{"compound": "PtGeS", "space_group": "Pca21", "system": "(100) surface", "method": "HSE06, as a correction to r²SCAN+rVV10", "E_vac − E_VBM (HSE06) [eV]": 5.95, "electron affinity (EA) from the HSE06 hybrid functional [eV]": 4.53}
{"compound": "(010)-oriented CuIn3Sb2Te2 surface", "space_group": "Fmm2", "method": "HSE06, as a correction to r²SCAN+rVV10", "E_vac − E_VBM (HSE06) [eV]": 4.82, "depth of the HSE06 conduction band edge below the vacuum level at the most stable surface [eV]": 4.18}
{"compound": "(111)-oriented antifluorite magnesium silicide surface", "system": "atoms: as cut", "method": "HSE06, as a correction to r²SCAN+rVV10", "E_vac − E_VBM (HSE06) [eV]": 3.02, "electron affinity (EA) from the HSE06 hybrid functional [eV]": 2.46}
{"compound": "YO(OH) (yttrium oxyhydroxide)", "space_group": "P21/m", "system": "(001)-oriented surface", "method": "HSE06, as a correction to r²SCAN+rVV10", "E_vac − E_VBM (HSE06) [eV]": 5.55, "depth of the HSE06 conduction band edge below the vacuum level at the most stable surface [eV]": -0.27}
{"compound": "(111)-oriented F5K2Pd surface", "space_group": "P4/mmm", "method": "HSE06, as a correction to r²SCAN+rVV10", "E_vac − E_VBM (HSE06) [eV]": 7.40, "electron affinity (EA) from the HSE06 hybrid functional [eV]": 4.56}
{"compound": "(11-22)-oriented NiO6SrTe surface", "space_group": "P312", "method": "HSE06, as a correction to r²SCAN+U+rVV10", "remark": "a learned potential puts a cut that couldn't be used 0.14 J/m² lower", "E_vac − E_VBM (HSE06) [eV]": 7.98, "depth of the HSE06 conduction band edge below the vacuum level at the most stable surface [eV]": 4.74}
{"compound": "Ba5SiO4Br6 (barium bromosilicate)", "space_group": "C2/c", "system": "(110)-oriented surface", "method": "HSE06, as a correction to r²SCAN+rVV10", "E_vac − E_VBM (HSE06) [eV]": 6.68, "electron affinity (EA) from the HSE06 hybrid functional [eV]": 0.89}
{"compound": "(010)-oriented CdPrRbTe3 surface", "space_group": "Cmcm", "method": "HSE06, as a correction to r²SCAN+rVV10", "remark": "4f levels left out", "E_vac − E_VBM (HSE06) [eV]": 3.78, "depth of the HSE06 conduction band edge below the vacuum level at the most stable surface [eV]": 1.68}
{"compound": "Sb(BF4)F4", "space_group": "Cmcm", "system": "(010) surface", "method": "HSE06, as a correction to r²SCAN+rVV10", "E_vac − E_VBM (HSE06) [eV]": 12.11, "electron affinity (EA) from the HSE06 hybrid functional [eV]": 5.08}
{"compound": "CrF3 (chromium trifluoride)", "space_group": "R-3c", "system": "(01-12)-oriented surface", "method": "HSE06, as a correction to r²SCAN+rVV10", "remark": "about 0.9 eV more on a face of like energy", "E_vac − E_VBM (HSE06) [eV]": 10.53, "depth of the HSE06 conduction band edge below the vacuum level at the most stable surface [eV]": 5.18}
{"compound": "(010)-oriented α-bismuth trioxide surface", "method": "HSE06, as a correction to r²SCAN+rVV10", "E_vac − E_VBM (HSE06) [eV]": 5.52, "depth of the HSE06 conduction band edge below the vacuum level at the most stable surface [eV]": 2.20}
{"compound": "RbCdBr3 (rubidium cadmium bromide)", "space_group": "Pnma", "system": "(101)-oriented surface", "method": "HSE06, as a correction to r²SCAN", "E_vac − E_VBM (HSE06) [eV]": 7.29, "electron affinity (EA) from the HSE06 hybrid functional [eV]": 3.22}
{"compound": "(001)-oriented InSbTe surface", "space_group": "Pnma", "method": "HSE06, as a correction to r²SCAN+rVV10", "E_vac − E_VBM (HSE06) [eV]": 5.28, "depth of the HSE06 conduction band edge below the vacuum level at the most stable surface [eV]": 4.26}
{"compound": "KAlMo2O8 (potassium aluminum molybdate)", "space_group": "P-3m1", "system": "(0001)-oriented surface", "method": "HSE06, as a correction to r²SCAN+rVV10", "E_vac − E_VBM (HSE06) [eV]": 7.46, "electron affinity (EA) from the HSE06 hybrid functional [eV]": 2.06}
{"compound": "(100)-oriented O9ScV3 surface", "space_group": "C2/c", "method": "HSE06, as a correction to r²SCAN+rVV10", "E_vac − E_VBM (HSE06) [eV]": 9.08, "electron affinity (EA) from the HSE06 hybrid functional [eV]": 4.97}
{"compound": "(110)-oriented β-zirconium molybdate surface", "method": "HSE06, as a correction to r²SCAN+rVV10", "E_vac − E_VBM (HSE06) [eV]": 10.66, "electron affinity (EA) from the HSE06 hybrid functional [eV]": 6.28}
{"compound": "chalcopyrite BeSiAs2", "space_group": "I-42d", "system": "(110) surface", "method": "HSE06, as a correction to r²SCAN+rVV10", "E_vac − E_VBM (HSE06) [eV]": 5.50, "depth of the HSE06 conduction band edge below the vacuum level at the most stable surface [eV]": 3.95}
{"compound": "(100)-oriented AgSe2Tb surface", "space_group": "I41md", "method": "HSE06, as a correction to r²SCAN+rVV10", "remark": "a learned potential puts a cut that couldn't be used 0.10 J/m² lower; the crystal distorts in a learned potential; 4f levels left out", "E_vac − E_VBM (HSE06) [eV]": 4.49, "electron affinity (EA) from the HSE06 hybrid functional [eV]": 3.05}
{"compound": "(10-14)-oriented α-lithium gallium oxide surface", "space_group": "R-3m", "method": "HSE06, as a correction to r²SCAN+rVV10", "E_vac − E_VBM (HSE06) [eV]": 7.16, "depth of the HSE06 conduction band edge below the vacuum level at the most stable surface [eV]": 0.92}
{"compound": "chalcopyrite LiGaTe2", "space_group": "I-42d", "system": "(110) surface", "method": "HSE06, as a correction to r²SCAN+rVV10", "E_vac − E_VBM (HSE06) [eV]": 5.85, "depth of the HSE06 conduction band edge below the vacuum level at the most stable surface [eV]": 3.43}
{"compound": "Mg2CdS3", "space_group": "Cc", "system": "(010) surface, atoms: as cut, against: GaAs", "method": "HSE06, as a correction to r²SCAN+rVV10", "E_vac − E_VBM (HSE06) [eV]": 5.99, "electron affinity (EA) from the HSE06 hybrid functional [eV]": 2.35}
{"compound": "Ca2ZnS3", "space_group": "Cc", "system": "(010) surface", "method": "HSE06, as a correction to r²SCAN+rVV10", "E_vac − E_VBM (HSE06) [eV]": 6.05, "electron affinity (EA) from the HSE06 hybrid functional [eV]": 2.49}
{"compound": "(11-20)-oriented O3SbZn surface", "space_group": "R3", "method": "HSE06, as a correction to r²SCAN+rVV10", "remark": "from the mean of two faces 0.6 eV apart", "E_vac − E_VBM (HSE06) [eV]": 6.20, "electron affinity (EA) from the HSE06 hybrid functional [eV]": 3.92}
{"compound": "Cd4Te3Se", "space_group": "Pmm2", "system": "(010) surface", "method": "HSE06, as a correction to r²SCAN+rVV10", "E_vac − E_VBM (HSE06) [eV]": 5.69, "depth of the HSE06 conduction band edge below the vacuum level at the most stable surface [eV]": 4.21}